Simulation summary

Ga$_{2}$In$_{3}$NiY$_{3}$ (#189); r²SCAN; shear modulus: 59.4 GPa; Young's modulus: 144 GPa; Poisson ratio: 0.21; density: 6.94 g/cm³; hydrostatic bulk modulus: 83.3 GPa; universal anisotropy index: 0.24
MgLiNaCl$_{4}$ (#74); r²SCAN; volume: 22.1 Å³/atom
Cu$_{2}$Pt$_{8}$Cr (#12); r²SCAN; energy of formation: -0.18 eV/atom
Cu$_{2}$MgCa$_{2}$ (#15); r²SCAN; reflectance (450 nm): 66 %; reflectance (550 nm): 77 %; reflectance (633 nm): 79 %; reflectance (650 nm): 80 %
MnBaNaCl$_{6}$ (#5); r2SCAN+U+rVV10 shifted to the HSE06 gap; refractive index at long wavelengths: 1.80; electronic permittivity: 3.23; refractive index at 589 nm: 1.73; birefringence at long wavelengths: 0.161; birefringence at 589 nm: 0.307; onset of direct absorption at 1 per μm: 1.97 eV
calcium manganese pyrophosphate (CaMnP2O7) (P21/c); r2SCAN+U; mean Bader charge (Ca): 1.67 e; mean Bader charge (Mn): 1.62 e; mean Bader charge (P): 3.89 e; mean Bader charge (O): -1.58 e
Tl$_{4}$OIF (#11); r2SCAN+rVV10; theoretical band gap: 1.76 eV
SnZnBa (#194); HSE; theoretical band gap: 0.00 eV